First-principles data

Q: What does LAK on r2SCAN geometries give for an In atom (neighbours O at 2.02, 2.11, 2.11 and 2.19 Å; nearest metal Ga at 3.12 Å; 1.82 Å from the defect) at an O vacancy with one H 4.1 Å away (charge 0; as H on metal; the missing O was bonded to 2 In and 1 Zn; the metals nearest to the vacant site are In at 1.8 Å, In at 1.9 Å, Zn at 2.2 Å, Zn at 2.5 Å and In at 3.5 Å) in reduced-density amorphous InGaZnO4 (ρ = 5.24 g cm⁻³) (remark: not checked against measurements; a learned potential made the glass; the isotropic part lacks core polarization; this form is never the stable one in HSE06)?
A: The ¹¹⁵In isotropic hyperfine coupling constant is 524 MHz, the ¹¹⁵In A-tensor principal value (smallest by absolute value) is 475 MHz, the second-strongest principal hyperfine coupling to the indium-115 nucleus is 481 MHz and the principal ¹¹⁵In hyperfine coupling constant of greatest magnitude is 615 MHz.